DFT results

Al_Zn (4-fold site) in orthorhombic AgAu4Ba2Zn3 (C222, orthorhombic) (1 in 9) was studied in PBEsol, where its unit-cell edge length a equals 6.545 Å, its b lattice parameter equals 6.629 Å, its unit-cell parameter c equals 10.32 Å, its average of the 4 shortest interatomic distances from the doping site equals 2.649 Å and its relative change in mean atomic volume equals 0.067 %. Within r2SCAN, rhombohedral AgPd2Sc4(0001) (R-3m, rhombohedral) (22.2 Å film) is found to have a γ_surf of 1.08 J/m². Mo_Nb in tetragonal Ir2NbRh (P4/mmm, tetragonal) (1 in 8) was studied in r2SCAN, where its unit-cell edge length a equals 3.893 Å, its unit-cell parameter c equals 3.867 Å, its average of the 12 shortest interatomic distances from the doping site equals 2.723 Å and its relative change in mean atomic volume equals -0.332 %. Within r2SCAN, neutral B_i in tetragonal FeMnO6Sr2 (P4/mmm, tetragonal) (40-atom cell) is found to have a maximum atomic displacement in the host lattice of 0.684 Å. The (010) surface of ZrMnP (Pnma) (5.4 Å film) was studied in PBEsol, where its calculated band gap Eg equals 0.00 eV. Within WC, orthorhombic TlCO2H(001) (Pnna, orthorhombic) (5.8 Å film) (remark: doubtful: it includes the strain energy of another functional's geometry) is found to have a γ_surf of 0.20 J/m². Cs4BaSrCd2As4 (I-42m) was studied in rMS-RPBEl, where its volume per atom equals 39.5 Å³ per atom. Within r2SCAN+SOC, triclinic AsNiTi2 (P-1, triclinic) is found to have an electronic DOS in a window of about ±0.4 eV centered on the Fermi energy of 0.767 states/eV per atom. hexagonal PtTe (P63/mmc, hexagonal) was studied in LDA (VWN), where its electronic DOS in a window of about ±0.4 eV centered on the Fermi energy equals 0.558 states/eV per atom. Ti substituting for Ta (site 3 of 3) in Ta3NbMo4 (P4/mmm) (1 in 12) was studied in r2SCAN+SOC, where its electronic DOS in a window of about ±0.4 eV centered on the Fermi energy equals 0.777 states/eV per atom. Within PBEsol, the (101) surface of CeRuAsO (P4/nmm) (10.8 Å film) is found to have an electronic DOS in a window of about ±0.2 eV centered on the Fermi energy of 1.682 states/eV per atom, a spin polarization P close to the Fermi level of 70.27 % and a largest on-site spin moment of 0.590 μB. Au substituting for Ta in beta-TaNO (P21/c) (1 in 8) was studied in HSE06, where its substitution energy E_sub equals 11.53 eV.